{"compound": "Cu2Al3", "space_group": "P-3m1, trigonal", "system": "(0001) slab, 20.0 Å thick layer", "method": "DFT-LDA", "DOS near EF (about ±0.2 eV) [states/eV per atom]": 0.303}
{"compound": "TiTaC2", "space_group": "R-3m, rhombohedral", "system": "(10-10) slab, 3.6 Å thick layer", "method": "DFT (PBE)", "DOS near EF (about ±0.2 eV) [states/eV per atom]": 0.371}
{"compound": "alpha-molybdenum disilicide", "system": "(001) slab, 3.9 Å thick layer", "method": "DFT (PBEsol)", "DOS near EF (about ±0.2 eV) [states/eV per atom]": 1.135}
{"compound": "1T-titanium diselenide", "space_group": "P-3m1, trigonal", "system": "2D form, 1L", "method": "r2SCAN meta-GGA", "DOS near EF (about ±0.2 eV) [states/eV per atom]": 0.249}
{"compound": "TaOs2Al", "space_group": "Fm-3m, cubic", "system": "(110) slab, 8.7 Å thick layer", "method": "DFT (PBEsol)", "DOS near EF (about ±0.2 eV) [states/eV per atom]": 0.604}
{"compound": "BaCu2As2", "system": "(101) film, about 8 Å thick (on the ordered crystal's own axes), with Bi for the outermost As", "method": "DFT-LDA", "DOS near EF (about ±0.2 eV) [states/eV per atom]": 0.520}
{"compound": "TiSnS4", "space_group": "P2/m, monoclinic", "method": "DFT-LDA", "DOS near EF (about ±0.2 eV) [states/eV per atom]": 0.189}
{"compound": "CaF2-type cobalt disilicide", "method": "optB88-vdW", "DOS near EF (about ±0.2 eV) [states/eV per atom]": 0.337, "average Fermi velocity [10⁵ m/s]": 7.638}
{"compound": "Al2Ti", "space_group": "Fm-3m", "system": "(111) surface, 10.7 Å film", "method": "DFT (PBE)", "remark": "doubtful: the cells may differ in a second way, such as a distortion that only some of them made, so their differences needn't come from the stated change", "DOS near EF (about ±0.2 eV) [states/eV per atom]": 1.101}
{"compound": "PdNiGe2", "space_group": "P2_1/m, monoclinic", "system": "(010) slab, 7.1 Å thick layer", "method": "DFT (PBEsol)", "DOS near EF (about ±0.2 eV) [states/eV per atom]": 0.480}
{"compound": "MoRu3", "space_group": "P6_3/mmc, hexagonal", "system": "(0001) slab, 6.4 Å thick layer", "method": "DFT-LDA", "DOS near EF (about ±0.2 eV) [states/eV per atom]": 1.155}
{"compound": "C49 titanium disilicide", "method": "BLYP", "DOS near EF (about ±0.2 eV) [states/eV per atom]": 0.269}
{"compound": "Au6Ag", "space_group": "C2/m, monoclinic", "system": "(001) slab, 6.4 Å thick layer", "method": "DFT (PBEsol)", "remark": "doubtful: the k-mesh, or the interpolation on it, may be too coarse", "DOS near EF (about ±0.2 eV) [states/eV per atom]": 0.310}
{"compound": "L12 ScPt3", "space_group": "Pm-3m, cubic", "system": "(111) slab, 6.9 Å thick layer", "method": "AM05", "DOS near EF (about ±0.2 eV) [states/eV per atom]": 0.982}
{"compound": "Cu3Pt", "space_group": "Pm-3m, cubic", "system": "(111) slab, 8.6 Å thick layer", "method": "DFT-LDA", "DOS near EF (about ±0.2 eV) [states/eV per atom]": 0.353}
{"compound": "PdPTe", "space_group": "Cm, monoclinic", "system": "(010) slab, 7.3 Å thick layer", "method": "DFT (PBEsol)", "DOS near EF (about ±0.2 eV) [states/eV per atom]": 0.308}